BEEF-vdW on rev-vdW-DF2 geometries run on bare Co(0001) surface, ordered monolayer of the phosphonic acid C4H11O3P (R-PO(OH)2 → RPO3H* + ½ H2, R = butyl), packing density 3.81 molecules/nm², 1 per supercell (remark: not checked against measurements; uncertain by about 0.2 μB) finished: change in spin moment of the ferromagnetic slab upon adsorption = 0.1 μB per molecule